| formula | space group | case | functional | remark | result |
|---|---|---|---|---|---|
| body-centered tetragonal NbO<sub>2</sub> | #88 | oxygen vacancy defect (Vac<sub>O</sub>), crystallographic site 16f, atomic coordinates (0.12, 0.01, 0.26) | r2SCAN with HSE06 band edges | further charges may be stable; The perfect crystal gains by a distortion that a defect or a carrier set off in another calculation, so it is probably unstable at 0 K, and these numbers are for the undistorted form | ZPL for capture of a valence-band hole (initial charge state 0) 0.87 eV; d<sub>FC</sub> (hole capture, initial charge state 0) 0.24 eV; mean energy of the phonons coupled to hole capture by a centre of charge 0 41 meV; lower bound on the electron–phonon coupling strength (Huang–Rhys S) for hole capture at defect charge 0 5.9; classical barrier for nonradiative hole capture in charge state 0 0.40 eV; PL peak position for radiative hole capture by the 0 charge state 0.62 eV |
| NiPd<sub>3</sub>Si<sub>4</sub>(001) | #11 | Si termination above Pd, Pd, Si, Si and Ni | DFT-r2SCAN | - | E<sub>surf</sub> 1.63 J m-2 |
| ThRh<sub>2</sub>Ge<sub>2</sub> | #139 | dilute P impurity | DFT-r2SCAN | it replaces Ge | enthalpy of dissolution per solute atom at saturation 0.37 eV; ΔV -4.2 Å³ per solute atom |
| alpha-Al<sub>2</sub>O<sub>3</sub> | #167 | gallium–oxygen complex (Ga<sub>Al</sub>–O<sub>i</sub>) | DFT-HSE06 | the host may rearrange around Ga_Al–O_i(+2); the host may rearrange around O_i(+2) | E<sub>b</sub> for E<sub>F</sub> at the VBM (positive if bound) 0.05 eV |
| Sr<sub>6</sub>MnIn(BO<sub>3</sub>)<sub>6</sub> | #2 | - | r2SCAN+U | - | d<sub>NN</sub>(B–O) 1.36 Å; d<sub>NN</sub>(Mn–O) 1.95 Å; d<sub>NN</sub>(In–O) 2.17 Å; d<sub>NN</sub>(Sr–O) 2.51 Å |
| PtAg<sub>3</sub>(110) | #221 | half a layer of PtAg termination above 2 Ag | DFT-r2SCAN | - | E<sub>surf</sub> 1.26 J m-2 |
| CoSb2S2O4F12 | P-1 | (010) surface, ending in F over F and S | r2SCAN+U+rVV10 | - | E<sub>surf</sub> 0.15 J m-2 |
| cubic Y2O3 | Ia-3 | Zr on Y's site next to interstitial H | PBE0 | - | transition level (2+/0) above E<sub>v</sub> 3.59 eV; acceptor level (0/-) above E<sub>v</sub> 5.67 eV; double acceptor level (-/2-) above E<sub>v</sub> 5.90 eV |
| Li<sub>2</sub>ZnSiO<sub>4</sub>(010) | #31 | Li<sub>2</sub>O<sub>2</sub> termination above ZnSiO | DFT-r2SCAN | - | energy of occupied surface states above the valence band maximum 0.21 eV; isotropic part of the surface stress tensor (positive for tension) -0.1 N/m |
| Zr6CO | R32 | (0001) surface, ending in half a plane of O over 3 Zr | DFT-r2SCAN | - | workfunction 4.14 eV |
| Al<sub>3.467</sub>Sb<sub>0.533</sub>C<sub>3</sub> | #166 | random mixed crystal | DFT-r2SCAN | The cell didn't keep the structure that is given, since its atoms moved up to 1.2 Å from their sites, so its values are those of a distorted form | volume 12.7 Å³ per atom |
| MgSn<sub>2</sub>O<sub>3</sub> | #62 | lithium replacing magnesium (Li<sub>Mg</sub>), growth conditions giving the lowest defect formation energy | r2SCAN with HSE06 band edges | - | formation energy with the Fermi level at midgap -0.10 eV |